Simulation summary

Q: What does DFT-r2SCAN give for Cu$_{2}$Au$_{8}$Zn$_{3}$ (#65)?
A: The unscreened free-electron (Drude) plasma energy is 7.12 eV, the smallest principal Drude plasma energy ħω_p is 6.66 eV, the quasi-static Q$_{LSPR}$ (−ε$_{1}$/ε$_{2}$) at 633 nm is 1.8, the solar absorptance at zero transmittance is 20 %, the fraction of daylight transmitted by a 10-nm-thick film is 33 % and the width of the hyperbolic region is 0.00 eV.

Q: What does DFT-r2SCAN give for CaRh3GaGe (P-6m2)?
A: The unscreened free-electron (Drude) plasma energy is 5.62 eV, the smallest principal Drude plasma energy ħω_p is 3.10 eV, the lowest bulk plasmon energy is 12.41 eV, the quasi-static Q$_{LSPR}$ (−ε$_{1}$/ε$_{2}$) at 633 nm is 0.34, the solar absorptance at zero transmittance is 37 % and the fraction of daylight transmitted by a 10-nm-thick film is 31 %.